C₁₃H₁₄CuN₄O₂S (P-1) by r2SCAN+rVV10 -> formation enthalpy -0.11 eV per atom